Calculated properties

- 4H-SiC (P63mc), interstitial Pt, 4H polytype, neutral, 1e20 defects/cm³, averaged over directions: HSE06 (partly with r²SCAN force constants) + T-matrix and Boltzmann transport (remark: the same calculation in r2SCAN missed its lab check; from a small supercell, whose images affect the defect strongly) k_L (T = 200 K) 128 W/(m K), k_L (T = 400 K) 83.2 W/(m K), k_L (T = 600 K) 65.3 W/(m K)
- zinc-blende AlAs (F-43m), Cr on Al's site, charge -1, 4 unpaired electrons, no free-carrier scattering, 1e20 defects/cm³: HSE06 (partly with r²SCAN force constants) + T-matrix and Boltzmann transport (remark: the same calculation in r2SCAN missed its lab check on dopants that give free carriers; the defect's scattering is probably a little low; leaves out scattering by the defect's spin or reorientation; from a small supercell, whose images affect the defect strongly; the force constants are rough) k_L (T = 200 K) 28.8 W/(m K), k_L (T = 400 K) 19.4 W/(m K), k_L (T = 600 K) 14.9 W/(m K)
- β-Ga2O3, substitutional Pd on the Ga site (Pd_{Ga}), octahedral Ga site, +1 charge state, free-carrier scattering neglected, defect concentration 1×10²⁰ cm⁻³, directionally averaged: PBEsol (partly with r²SCAN force constants) + T-matrix and Boltzmann transport (remark: the same calculation in r2SCAN missed its lab check on dopants that give free carriers; the defect's scattering is probably a little low) k_L (T = 200 K) 26.0 W/(m K), k_L (T = 400 K) 11.7 W/(m K), k_L (T = 600 K) 7.63 W/(m K)
- monoclinic HfO2 (P21/c), N on O's site, threefold O site, charge +4, 1 unpaired electron, N relaxed off the site, like an interstitial beside a vacancy, no free-carrier scattering, 1e20 defects/cm³, averaged over directions: PBEsol (partly with r²SCAN force constants) + T-matrix and Boltzmann transport (remark: the same calculation in r2SCAN missed its lab check on dopants that give free carriers; the defect's scattering is probably a little low; leaves out scattering by the defect's spin or reorientation; the host's anharmonic force constants fit less well than usual) k_L (T = 200 K) 13.5 W/(m K), k_L (T = 400 K) 7.52 W/(m K), k_L (T = 600 K) 5.43 W/(m K)
- ZB InP, substitutional C on the In site (C_{In}), 1×10²⁰ cm⁻³ defects in the -1 charge state, C displaced from the lattice site on relaxation, without phonon–carrier scattering: r²SCAN + T-matrix and Boltzmann transport (remark: this method missed its lab check on dopants that give free carriers; the defect's scattering is probably a little low; rough, as its electronic state depends on the k-points) k_L (T = 200 K) 26.5 W/(m K), k_L (T = 400 K) 15.7 W/(m K), k_L (T = 600 K) 11.4 W/(m K)
- zinc blende GaAs, substitutional Ti on the Ga site (Ti_{Ga}), q = -1, S = 2/2, without phonon–carrier scattering, n_def = 1×10²⁰ cm⁻³: r²SCAN + T-matrix and Boltzmann transport (remark: this method missed its lab check on dopants that give free carriers; the defect's scattering is probably a little low; leaves out scattering by the defect's spin or reorientation) k_L (T = 200 K) 41.6 W/(m K), k_L (T = 400 K) 22.6 W/(m K), k_L (T = 600 K) 15.4 W/(m K)
- argutite (GeO2), interstitial H atom (H_{i}), q = +1, defect density 1×10²⁰ cm⁻³, without phonon-carrier scattering, orientational average: r²SCAN + T-matrix and Boltzmann transport (remark: this method missed its lab check on dopants that give free carriers; the defect's scattering is probably a little low) k_L (T = 200 K) 83.0 W/(m K), k_L (T = 400 K) 34.8 W/(m K), k_L (T = 600 K) 22.1 W/(m K)
- zinc blende AlSb, interstitial Si atom (Si_{i}), defect charge +2, concentration 1e20 cm⁻³, carrier-phonon scattering not included: r²SCAN + T-matrix and Boltzmann transport (remark: this method missed its lab check on dopants that give free carriers; the defect's scattering is probably a little low) k_L (T = 200 K) 36.6 W/(m K), k_L (T = 400 K) 20.7 W/(m K), k_L (T = 600 K) 14.8 W/(m K)
- C (Fd-3m, #227), Ba on a lattice site (Ba_{C}), defect charge -2, concentration 1e20 cm⁻³, carrier-phonon scattering not included: PBEsol (partly with r²SCAN force constants) + T-matrix and Boltzmann transport (remark: the same calculation in r2SCAN missed its lab check on dopants that give free carriers; from a small supercell, whose images affect the defect strongly) k_L (T = 200 K) 484 W/(m K), k_L (T = 400 K) 361 W/(m K), k_L (T = 600 K) 330 W/(m K)
- B3 AlP, interstitial Mg atom (Mg_{i}), defect charge +2, concentration 1e20 cm⁻³, carrier-phonon scattering not included: r²SCAN + T-matrix and Boltzmann transport (remark: this method missed its lab check on dopants that give free carriers; the defect's scattering is probably a little low) k_L (T = 200 K) 97.0 W/(m K), k_L (T = 400 K) 47.9 W/(m K), k_L (T = 600 K) 32.6 W/(m K)
- zinc blende BN, interstitial Ti atom (Ti_{i}), uncharged defects, concentration 1×10^20 cm^-3: r²SCAN + T-matrix and Boltzmann transport (remark: this method missed its lab check) k_L (T = 200 K) 479 W/(m K), k_L (T = 400 K) 222 W/(m K), k_L (T = 600 K) 186 W/(m K)
- cubic ZnTe, substitutional As on the Te site (As_{Te}), defect charge -1, concentration 1e20 cm⁻³, carrier-phonon scattering not included: r²SCAN + T-matrix and Boltzmann transport (remark: this method missed its lab check on dopants that give free carriers; the defect's scattering is probably a little low) k_L (T = 200 K) 25.0 W/(m K), k_L (T = 400 K) 11.8 W/(m K), k_L (T = 600 K) 7.26 W/(m K)